one Cs atom on free-standing monolayer 1H-MoS2 with two neighbouring S vacancies in the upper face, where it lands from above by r²SCAN+rVV10 => Bader charge of Cs 0.88 e, Hirshfeld moment of Cs 0.01 μB, net spin moment 1 μB, shortest Cs-S distance 3.59 Å, shortest Cs-Mo distance 4.10 Å
gas-phase reaction Ru(thd)2 → Ru(thd) + thd, thd: 2,2,6,6-tetramethyl-3,5-heptanedionato by r²SCAN-D4//PBE0-D3(BJ) (remark: not checked against measurements; a ground state's spin is unsure) => bond dissociation enthalpy at 298 K 480.4 kJ/mol
AlMo3 [Pm-3n, no. 223], off-center F_Al by r2SCAN (remark: not checked against measurements) => formation energy relative to that of F's most stable site (extreme Mo-rich limit, where a native defect costs no energy) 0.00 eV, formation energy relative to that of F's most stable site (extreme Al-rich limit, where a native defect costs no energy) 1.73 eV, formation energy relative to that of F's most stable site (chemical potentials midway between their two extremes) 0.56 eV
bond scission step CF3C(O)CHC(CF3)O* → CF3C(O)CC(CF3)O* + H* on Ru(0001), hfac: hexafluoroacetylacetonate by harmonic transition-state theory on rev-vdW-DF2 (remark: this method missed its lab check on barriers) => log10 of the forward rate constant in s⁻¹ (200 °C) 5.7, log10 of the forward rate constant in s⁻¹ (300 °C) 7.1, log10 of the forward rate constant in s⁻¹ (400 °C) 8.2, log10 of the backward rate constant in s⁻¹ (300 °C, per site at unit coverages) 5.5
O-vacancy defect near the interface of an amorphous HfO2 film on amorphous InGaZnO4, a-InGaZnO4 side, 4.0 Å from interface 1, site with 3 Ga nearest neighbors by HSE06 (remark: one site in one model; one charge is only metastable; the glass itself may hold the carrier; includes a wider rearrangement of the stack; not converged with the cell's size; a lower structure may be missing; this method missed its lab check) => transition level above valence band of amorphous InGaZnO4 (+2/+1) 3.56 eV, transition level below conduction band of amorphous InGaZnO4 (+2/+1) -0.93 eV, transition level above valence band of amorphous HfO2 (+2/+1) 3.31 eV, transition level below conduction band of amorphous HfO2 (+2/+1) 2.24 eV, transition level above valence band of amorphous InGaZnO4 (+2/0) 2.80 eV, transition level below conduction band of amorphous InGaZnO4 (+2/0) -0.18 eV
decomposition of adsorbed Al(CH3CH(CH3)O)(CH3) to adsorbed Al(CH3) and CH3CH(CH3)O fragments on the Al-terminated (110) surface of γ-TiAl by harmonic transition-state theory on optB88-vdW//rev-vdW-DF2 (remark: the same calculation in rev-vdW-DF2 missed its lab check on barriers) => log10 of the forward rate constant in s⁻¹ (200 °C) 6.8, log10 of the forward rate constant in s⁻¹ (300 °C) 7.7, log10 of the forward rate constant in s⁻¹ (400 °C) 8.4, log10 of the backward rate constant in s⁻¹ (300 °C, per site at unit coverages) 8.9
O-site N dopant in amorphous InGaZnO (In/Ga/Zn = 1/1/4), O site, first shell in the undefected cell: 2 Zn at 1.97, 1.97 Å + 2 In at 2.08, 2.48 Å by HSE06 (remark: a learned potential made the glass; not checked against measurements, and a related check on crystals missed; one site in one model) => transition level above valence band (+1/-1) 1.67 eV
copper (100) surface, bare before adsorption, with 7.9 × 10¹⁴ N atoms/cm² adsorbed, 1.01 nm² surface cell by r²SCAN+rVV10 => mean Bader charge before the modification (surface Cu bonded to 2 N of the added atoms) -0.02 e, mean Bader charge after the modification (surface Cu bonded to 2 N of the added atoms) 0.53 e, mean length of the intact back bonds to Cu before the modification (surface Cu bonded to 2 N of the added atoms) 2.499 Å, mean length of the intact back bonds to Cu after the modification (surface Cu bonded to 2 N of the added atoms) 2.577 Å